Calculated properties

formula; symmetry; case; theory; remark; result; measured
tetragonal CoFeCaAs2; I-4m2, no. 119; (100) facet, 3.9 Å film; GGA-PBE; doubtful; γ_surf 1.1 J/m²; -
tetragonal CaF2 (calcium fluoride); I4/mmm, no. 139; neutral F vacancy (V_{F}), under +1.5% of biaxial strain in the (001) plane, 24-atom cell, Ca-rich; GGA-PBE; doubtful: it includes the strain energy of another functional's geometry; defect formation energy 0.8 eV; -
Ir (iridium); -; substitutional Mn dopant (Mn_{Ir}), 1 in 27; GGA-PBEsol; -; "lattice constant a 3.824 Å; mean dopant-site bond length (CN = 12) 2.677 Å; volumetric strain based on volume per atom -0.700 %"; -
cubic strontium titanate; Pm-3m, no. 221; -; DFT-LDA; -; "computed largest energy gap near the Fermi level 1.800 eV; computed energy separation between the highest filled and lowest empty states 1.800 eV"; band gap = 3.2 eV (bulk)
tetragonal MoB (molybdenum monoboride); I41/amd, no. 141; (110) facet, 5.5 Å film; GGA-PBEsol; -; electron work function 4.8 eV; -
rhombohedral MoV2NbO6; R3, no. 146; -; GGA-PBE; doubtful: it includes the strain energy of another functional's geometry; formation energy from the elements -2.1 eV/atom; -
trigonal Pd3Ir; P-3m1, no. 164; (10-10) facet, 4.7 Å film; DFT-LDA; -; γ_surf 2.0 J/m²; -
orthorhombic MoIrO5; Amm2, no. 38; neutral Mo vacancy (V_{Mo}), under +1.2% of biaxial strain in the (001) plane (on the ordered crystal's own axes), 28-atom cell; GGA-PBEsol; -; "average outward displacement of the defect's nearest neighbors 0.190 Å; maximum host-atom displacement Δr_max 0.617 Å"; -
rhombohedral ordered Cd0.8Hg0.2S; R3m, no. 160; -; PBEsol+D3(BJ); doubtful: it includes the strain energy of another functional's geometry; formation energy from the elements -0.6 eV/atom; -
Sn3CGe2; P3m1; -; PBE+rVV10L; doubtful; density of states N(E) averaged over approximately E_F ± 0.2 eV 0.129 states/eV per atom; -
orthorhombic Ti2N2O; Cmc21, no. 36; (110) facet, 15.4 Å film; GGA-PBE; -; CBM depth below vacuum 2.6 eV; -
monoclinic TiSiN2O; Cc, no. 9; Cl atom occupying an O lattice site (Cl_{O}), 16.7% Cl; GGA-PBEsol; -; "lattice constant a 9.748 Å; b lattice parameter 5.837 Å; lattice constant c 5.069 Å; mean dopant-site bond length (CN = 2) 2.291 Å; volumetric strain based on volume per atom 2.266 %"; -